Crystal; Symmetry; Case; Method; Remark; Result
gaseous InFCl; -; name: chlorofluoroindium; binary-encounter-Bethe (BEB) theory on G0W0 levels//ωB97X-D3(BJ); not checked against measurements; "10 eV total electron ionisation (EI) cross-section 0.0256 Å²; 12 eV total electron ionisation (EI) cross-section 0.199 Å²; 15 eV total electron ionisation (EI) cross-section 1.21 Å²; 20 eV total electron ionisation (EI) cross-section 3.08 Å²; 30 eV total electron ionisation (EI) cross-section 5.55 Å²; 50 eV total electron ionisation (EI) cross-section 7.92 Å²"
Si(111), with one OH on each top Si atom; -; those unreacted O-H bonds that were held in place (4 per cell) around the step O-H* + MoO2Cl2 → O-MoO2Cl* + HCl, 1.2 nm² cell; finite-field PBEsol; "not checked against measurements; an idealized termination; the product may have lower forms; each bond is taken as a local mode"; total stretching-mode intensity IIR after the reaction step (surface-normal field) 30 km/mol
Ga-Zn-O in the amorphous phase (Ga:Zn at. ratio 1:1); -; "O atom (of a hydroxyl; neighbours Ga at 1.86 Å (which has 4 O), Zn at 1.95 Å (4 O); H at 0.973 Å; 0.97 Å from the defect) at interstitial H (charge +1; as a hydroxyl; nearest metals Ga at 2.4 Å, Zn at 2.6 Å, Zn at 2.9 Å, Ga at 3.2 Å and Zn at 3.2 Å)"; LAK ΔSCF on r2SCAN geometries; "a learned potential made the glass; includes a lasting rearrangement of the glass; without the cell's charged background, about 0.2 eV higher per unit of positive charge"; O 1s binding energy relative to the average for oxygen in the defect-free film 1.92 eV
α-quartz SiO2; P3_221; interstitial Li complexed with an Al-for-Si substitution (Li_i–Al_Si), charge +1, spin 1/2, about C1 symmetry, nucleus: O with 2 Si at 1.60 to 1.64 Å, 2.52 Å from the atom with the most spin; HSE06; HSE06, which gave the structure, may spread the hole too far; local p-channel spin population (PAW-sphere projection) 0.083 electrons
atomically adsorbed bromine on I-covered Al3Ta(110) (Al-terminated, initial I coverage 2.9 per nm²); -; 1.4 nm² cell; RPBE//rev-vdW-DF2; the same calculation in rev-vdW-DF2 missed its lab check on clean surfaces; "surface binding energy of the adsorbate, Eb (negative if bound) -2.74 eV; ΔE_ads relative to the clean surface (positive = weaker adsorption) 0.30 eV"
CoAl; Pm-3m; Ar hopping between interstitial positions; RPBE + harmonic transition-state theory on rescaled r2SCAN geometries and vibrations; "not checked against measurements; run without spin, though r2SCAN would give the crystal moments; the small cell strains the interstitial, raising its energy; the small cell strains the saddle, raising its energy; most of the impurity would be trapped at vacancies, so a measured diffusivity would be lower"; "log10 of the diffusion coefficient in m²/s at 100 °C -10.4; log10 of the diffusion coefficient in m²/s at 400 °C -8.9; log10 of the diffusion coefficient in m²/s at 800 °C -8.2; diffusion Ea (local Arrhenius slope, 400 °C) 0.25 eV; log10 of the diffusion pre-exponential factor D0 (m²/s) at 400 °C -7.1"
Hf0.5Zr0.5O2/SiO2 on Si(001); -; "Si dangling bond (backed by two Si and one O) (charge -1; 0.1 Å into the Si from the Si/SiO2 interface at the channel's lower face; nearest its centre are Si at 0.0 Å, O at 1.7 Å and Si at 2.4 Å) in a stack"; PBEsol on HSE06 geometries; "atoms' shifts narrowly missed their lab check; one small model of the interface"; "initial-state Si 2p BE with the defect minus that without it, for one atom 0.0 Å from the defect center -1.04 eV; initial-state O 1s BE with the defect minus that without it, for one atom 1.7 Å from the defect center -0.68 eV; initial-state contribution to the defect-induced Si 2p binding-energy shift ΔEB, averaged over 2 atoms at a distance of 2.4 Å from the defect center -0.48 eV; initial-state Si 2p BE with the defect minus that without it, for one atom 3.3 Å from the defect center -0.38 eV; initial-state contribution to the defect-induced Si 2p binding-energy shift ΔEB, averaged over 2 atoms at a distance of 3.9 Å from the defect center -0.31 eV; defect-induced O 1s XPS binding energy shift in the initial-state approximation for the one atom of the lower-valued of 2 types located 4.0 Å from the center of the defect -0.18 eV"
Sr:ZrO2 in the antipolar Pbca phase, 6.25 cation% Sr, with compensating V_O on 3.12% of O sites; -; clamped to the polar phase's (001) plane at +2% biaxial strain, in its own lowest orientation, one quasi-random Zr30Sr2O62 cell; LDA; not checked against measurements; energy relative to the polar orthorhombic Pca2_1 film -28.6 meV per formula unit